Task: estimate the HISS result for CaZnGa₂Al intermetallic (I-4m2) (+1.5% biaxial strain in the (001) plane).
Answer: density of states within about 0.2 eV of the Fermi energy 0.174 states/eV per atom, strain-induced change in total energy 4.107 meV atom⁻¹ and mean in-plane stress (negative in compression) 2.149 GPa

Task: estimate the PET-OMAD-S (machine-learned potential) result for Sc₂ZnGa intermetallic (P4/mmm).
Answer: lowest q = 0 optical phonon frequency ν_opt (minus sign if imaginary) 60.13 cm-1

Q: What does r2SCAN+rVV10 give for V₃Fe intermetallic (Pm-3n) (-0.75% biaxial strain in the (001) plane)?
A: The density of states within about 0.2 eV of the Fermi energy is 0.744 states/eV per atom, the strain-induced change in total energy is 2.111 meV atom⁻¹ and the mean in-plane stress (negative in compression) is -3.809 GPa.

Task: estimate the GLLB-SC result for Ba₃GeSe₅ (I4/mcm).
Answer: m_h* (harmonic average over directions) 0.676 m_0

Q: What does DFT (PBEsol) give for the barium palladium copper silicide BaPdCuSi (R3m)?
A: The lowest q = 0 optical phonon frequency ν_opt (minus sign if imaginary) is 58.17 cm-1, the basal-plane ρ_e-ph at 300 K is 14.85 uOhm cm, the phonon-limited resistivity along the c axis at 300 K is 169.9 uOhm cm, the electron-phonon coupling constant λ is 0.450 and the electronic MFP λ_e (T = 300 K) is 6.861 nm.

Q: What does TASK give for GePbSTe (Cm)?
A: The calculated min. direct gap is 1.097 eV.

Task: estimate the DSH result for CaAl₂O₄ (monocalcium aluminate) (P2₁/m).
Answer: calculated min. direct gap 8.755 eV

Q: What does DFT (r2SCAN) give for the calcium aluminum gallium oxide Ca₄AlGa₃O₁₀ (Fmm2)?
A: The cell parameter a is 7.871 angstrom, the lattice constant b is 14.41 angstrom, the unit cell dimension c is 7.655 angstrom, the ρ is 4.258 g/cm3 and the ⟨d_NN⟩ is 1.944 angstrom.